Computed values

formula & space group & functional & remark & result \\
\hline
LiMo6S8 & R-3 & r²SCAN & metallic, and in good metals electrons carry most of the heat & bulk modulus divided by modulus of rigidity 2.37; longitudinal sound velocity v$_{L}$ 4.68 km/s; S-wave velocity V$_{S}$ 2.43 km/s; mean sound speed 2.72 km/s; characteristic Debye temperature Θ 308 K; κ$_{min}$ 0.77 W/(m K) \\
Ni$_{6}$La$_{12}$Sb & Im$\bar{3}$ & r²SCAN & - & 5s-projected electron count per Sb site in the occupied bands 1.6; occupied Sb 5s band center relative to the Fermi level -9.41 eV; 5p-projected electron count per Sb site in the occupied bands 3.8; occupied Sb 5p band center relative to the Fermi level -2.69 eV \\
Y5ZnAl4 & P4/mmm & r²SCAN & - & volume-normalized absorption cross section of a small nanosphere in water (400–700 nm) 13 μm²/μm³; volume-normalized absorption cross section of a small nanosphere in water (700–1350 nm) 2.9 μm²/μm³ \\
WSn$_{2}$F$_{8}$ & C2/m & r2SCAN+U+rVV10 & - & hole effective mass m$_{h}$* at 7° from [100] 4.0 mₑ; hole effective mass along b 7.5 mₑ; hole effective mass at 7° from the normal to the ab plane 9.1 mₑ \\